double perovskite Ba2LuO6Sb / r2SCAN meta-GGA / phonon free energy Fph(50 K) 54 meV/atom / phonon free energy Fph(100 K) 52 meV/atom / phonon free energy Fph(200 K) 39 meV/atom / phonon free energy Fph(298 K) 17 meV/atom / phonon free energy Fph(600 K) -87 meV/atom / phonon free energy Fph(1000 K) -282 meV/atom